First-principles data

[rVV10] ZrF4 (#68), 2D form, 2 ML: calculated lowest direct bandgap = 5.487 eV
[r2SCAN] Ba2Rh3PdSb4 (#21), As atom occupying a Sb lattice site (site 2 of 3), 1 out of 12: density of states within about 0.4 eV of the Fermi energy = 0.604 states/eV per atom
[r²SCAN+D3(BJ)] Mo2SSe3 (P3m1), As substituting for Se (site 2 of 3), 8.33% As: cell length a = 3.277 Å, unit cell dimension c = 12.64 Å, mean dopant-site bond length (CN = 3) = 2.507 Å, lattice volume change on a per-atom basis = -0.917 %
[r2SCAN] Li2MgCoF6 (#146), neutral missing Li atom (3-fold site), supercell size: 40 atoms: average outward breathing displacement of the defect's nearest neighbours = 0.167 Å, maximum displacement of a host atom from its unrelaxed position = 0.168 Å
[LDA] Ga8As3Sb5 (#1), neutral missing As atom (site 1 of 3), 32-atom cell, chemical potentials of the pure elements (remark: doubtful: it includes the strain energy of another functional's geometry): energy of formation = 2.8 eV
[r2SCAN] EuAg5 (#191): density of states within about 0.4 eV of the Fermi energy = 1.079 states/eV per atom, spin polarization near the Fermi level = 68.21 %, maximum local spin moment = 6.970 μ_B
[LDA] CaZnAsCl (R-3m): elastic tensor component C13 = 29.74 GPa, elastic tensor component C33 = 44.72 GPa, elastic tensor component C44 = 24.78 GPa, Hill-averaged Poisson ratio = 0.261
[r2SCAN] BaCdAsF (#129), (100) slab, slab thickness = 13.1 Å: electron affinity = 2.4 eV
[LDA] MgMoF6 (#12) (remark: doubtful: it includes the strain energy of another functional's geometry): E_f = -2.9 eV per atom
[PET-MAD-S 1.6 (machine-learned potential)] BaSr3Cd4Sb4Br4 (Pm): E_f = -1.4 eV per atom
[PBEsol+SOC] NbPd, (101)-oriented film, approximately 9 Å thick, {111} in cubic notation, with manganese replacing the outermost niobium: magnetic moment = 1.0 μ_B/atom
[B3PW91] LiYPo2 (#166), neutral missing Y atom, supercell size: 28 atoms (remark: doubtful): M_tot per cell = 3 μ_B
[HSEsol] CaZn3Al (#107), In atom occupying a Zn lattice site (4-fold site), 1 out of 15: density of states within about 0.4 eV of the Fermi energy = 0.342 states/eV per atom
[r2SCAN] ZrPtGe (#62) (remark: doubtful: the average over energy may be far from the value at the Fermi level itself, and can even change the other way): density of states within about 0.4 eV of the Fermi energy = 0.244 states/eV per atom
[PBEsol] Mg5Pt6Al (#71), neutral missing Mg atom (site 1 of 3), supercell size: 24 atoms: density of states within about 0.4 eV of the Fermi energy = 0.239 states/eV per atom
[HSE06] In3AlN3P (#156), (11-20) slab, slab thickness = 7.1 Å: calculated electronic band gap = 1.3 eV
[HSE06] Cd5SSeTe3 (#160), (11-20) slab, slab thickness = 8.9 Å: ionisation energy = 6.0 eV
[r2SCAN] La6IrSn2 (#189), (10-10) slab, slab thickness = 14.7 Å: surface energy = 0.8 J/m^2
[LDA] Au2GeBi2 (#2), (010) slab, slab thickness = 12.0 Å (remark: doubtful: it includes the strain energy of another functional's geometry): surface energy = 0.8 J/m^2
[r2SCAN] Hf5Te4 (#87), Br atom occupying a Te lattice site, 1 out of 12: energy of substitution = 0.8 eV
[r2SCAN] Mg3AuN (Pm-3m), Se substituting for N, 1 in 8: cell length a = 4.315 Å, mean dopant-site bond length (CN = 6) = 2.480 Å, lattice volume change on a per-atom basis = 6.356 %
[r2SCAN] Y6Ga2O (#225): calculated electronic band gap = 0.0 eV
[PBEsol] Sc4CS3 (#139), (100) slab, slab thickness = 5.0 Å: density of states within about 0.2 eV of the Fermi energy = 0.425 states/eV per atom
[evGW0@r²SCAN] MgCd2Zn3S6 (#8), neutral Zn-on-Cd antisite defect (site 1 of 2), supercell size: 36 atoms: calculated largest spacing between adjacent energy levels near the Fermi level = 3.233 eV, calculated E_gap (HOMO-LUMO) = 3.233 eV
[r2SCAN] CaPdIn4 (#11): density of states within about 0.4 eV of the Fermi energy = 0.337 states/eV per atom
[optB88-vdW] USb (Fm-3m): density of states within about 0.4 eV of the Fermi energy = 3.119 states/eV per atom, spin polarization near the Fermi level = 81.76 %, maximum local spin moment = 2.381 μ_B; vs experimental value: ordered moment = 2.82 μB (NaCl type, for U, extrapolated to 0 K, neutron diffraction)
[HSEsol] Pd5Sn (#12): calculated electronic band gap = 0.0 eV
[r²SCAN+SOC] TiRhAs (P-62m): calculated electronic band gap = 0.0 eV
[optB88-vdW] HfGaAl (#129), (001) slab, slab thickness = 14.0 Å: workfunction = 4.3 eV
[HSE06] Nb5Si2P (#69), Zn atom occupying a Si lattice site, 1 out of 8: energy of substitution = 1.3 eV
[HSE06] InGaAl2S6 (#146): calculated largest spacing between adjacent energy levels near the Fermi level = 2.637 eV, calculated E_gap (HOMO-LUMO) = 2.637 eV
[PBEsol] Sc2SbSe (R-3m): volume per atom = 22 Å3/atom